Simulation summary

PdGaF6 (P-1, No. 2) was studied in r2SCAN+D3(BJ), where its density of states within about 0.4 eV of the Fermi level equals 0.360 states/eV per atom. V3NbCo2 (P4/mmm, No. 123) was studied in r²SCAN, where its density of states within about 0.4 eV of the Fermi level equals 0.949 states/eV per atom, its spin polarisation near the Fermi level equals 32.33 % and its largest spin moment on one atom equals 1.551 μB. Within r2SCAN+SOC, a neutral titanium antisite on the tantalum site (Ti_Ta) (next to 5 Si, 4 Ta and 6 Ti) in Ti5Ta5Si6 (Amm2, No. 38) (32-atom cell) is found to have a density of states within about 0.4 eV of the Fermi level of 0.679 states/eV per atom. Within GGA-PBEsol, rhodium-site gold (Au_Rh) in Zr5Rh2Pt (Fmmm, No. 69) (1 in 8) is found to have a density of states within about 0.4 eV of the Fermi level of 1.102 states/eV per atom.